Simulation summary

LAK on r²SCAN geometries run on amorphous InGaZnO4 of low density (4.75 g/cm³), O atom (bonded to 2 In and 1 Ga; 3.20 Å from the defect) at an O vacancy (charge 0; the missing O was bonded to 2 In and 1 Zn; nearest metals Zn at 1.6 Å, In at 1.9 Å, In at 2.5 Å, Ga at 3.0 Å and Ga at 3.5 Å) (remark: such values missed their lab check; a learned potential made the glass) finished: quadrupole coupling C_Q of ¹⁷O = 4.84 MHz